First-principles data

orthorhombic Cs2Sn2Br4ClI (space group Amm2) was studied in GGA-PBEsol, where its bulk modulus B equals 20 GPa.

Within PET-OMat-S+D3(BJ) (machine-learned potential), W2SnS3Se3 (space group Cm) (-1.6% biaxial strain in the (001) plane) is found to have a strain energy per atom of 5.286 meV/atom and an average in-plane normal stress (+ tensile, − compressive) of -2.646 GPa.